We ran TPSS on Hg2Te3Zn in Imm2 (remark: doubtful: it includes the strain energy of another functional's geometry) and found that its energy of formation is -0.21 eV per atom.

When a (010) film of YScInN3 (about 7 Å thick (on the ordered crystal's own axes)) is calculated with rev-vdW-DF2, the ionization potential is 4.17 eV.

We ran PBEsol on the (100) surface of Ni2Si in Pnma (4.9 Å film) and found that its surface energy is 2.12 J/m².

When CdMgTe3Zn in Imm2 is calculated with LDA+U, the hole mass (harmonic mean over directions) is 0.247 m_e.

We ran r2SCAN on La4Mg3Zn in Im-3m and found that its lattice constant a is 7.835 Å.

We ran PET-MAD-S 1.6 (machine-learned potential) on ZrMoWN3 in Cmc21 and found that its bulk modulus is 272 GPa.

We ran r2SCAN on a substitutional Zr impurity at the Hf site in HfMoN2 in P3m1 (1 in 9) and found that its density of states within about 0.4 eV of the Fermi level is 0.516 states/eV per atom.

When Mg5ZnAl4N8 in P1 is calculated with r2SCAN, the calculated band gap is 3.05 eV.

We ran LDA (VWN) on the (110) surface of CsCl-type IrGa in Pm-3m (8.7 Å film) (remark: doubtful: it includes the strain energy of another functional's geometry) and found that its surface energy is 1.66 J/m².

We ran PBE on Sn substituting for As (8-fold site) in YCuAs2 in P4/nmm (1 in 16) and found that its density of states within about 0.4 eV of the Fermi level is 0.224 states/eV per atom.

We ran PBEsol on the (100) InN4Sc2Y surface in I-4m2 (4.6 Å film) and found that its mean distance to the nearest neighbour is 2.166 Å, its distance between the film's outermost nuclei is 2.683 Å and its shortest distance between two atoms is 2.085 Å.

When AlGaInP3 in Cm is calculated with r2SCAN, the volume is 22.0 Å³ per atom.

When YTaO4 (yttrium tantalate) in P21/c is calculated with PBE, the shortest distance between two atoms is 1.925 Å.

When AlInN5Sc3 in I4mm is calculated with PBEsol, the energy of formation is -1.41 eV per atom.

We ran MACE-MPA-0 (machine-learned potential) on Fe2PdRu in P4/mmm (remark: not the ground state) and found that its shear modulus (Hill average) is 44.64 GPa, its Young's modulus (Hill average) is 123.0 GPa, its elastic constant C11 is 185.4 GPa, its elastic constant C12 is 169.3 GPa, its elastic constant C13 is 159.0 GPa and its elastic constant C33 is 168.1 GPa.

We ran rev-vdW-DF2 on a neutral Si monovacancy (next to 4 Ge) in GeSi2 in I-4m2 (30-atom cell, Si-rich) (remark: doubtful: it includes the strain energy of another functional's geometry) and found that its defect formation energy is 2.84 eV.